crystal  space group  system  functional  remark  result
Ruddlesden-Popper Sr₂HfO₄  I4/mmm, tetragonal  +2% [100] uniaxial strain  PBE  -  cell parameter along the c axis 12.76 Å; mass density 6.309 g/cc; nearest-neighbor distance averaged over all atoms 2.173 Å; min. O–1NN distance 2.053 Å; longest center-to-vertex distance in the O coordination polyhedron 2.099 Å; average transverse strain -0.368 %
ZnInGaTe4  C2  -  r²SCAN  -  min. In–1NN distance 2.812 Å; longest center-to-vertex distance in the In coordination polyhedron 2.812 Å
Ga₄AlNP₄  R3m, rhombohedral  -  r²SCAN  -  atomic volume 18 Å³/atom
Hf2NiCu  Amm2  +1% biaxial strain in the (001) plane  PBE  -  atomic volume 17 Å³/atom
Ta₃SnSe₆  P6₃/mcm, hexagonal  -  MACE-MPA-0 (machine-learned potential)  -  bulk modulus B0 58 GPa
Cd₂SeS  Pmn2₁, orthorhombic  (001)-plane biaxial strain: +1.5%  r²SCAN  -  atomic volume 27 Å³/atom
Ge₂SiN₄  Imma, orthorhombic  -  PBEsol  -  atomic volume 9 Å³/atom
KAu4In6  P-6m2  -  LDA  doubtful: it includes the strain energy of another functional's geometry  formation energy per atom -0.3 eV atom⁻¹